Computed values

Within r²SCAN shifted to the HSE06 gap, BaEuAg2Te2F2 (P4mm) is found to have a theoretical optical absorption onset relative to E_g of 0.57 eV, an E_onset (direct absorption, α = 10/μm) of 2.92 eV, a direct contribution to the absorption coefficient at 589 nm of 0.00 per μm and a η_max of an ideal 0.5 μm thick solar cell (direct transitions only) of 10.8 %.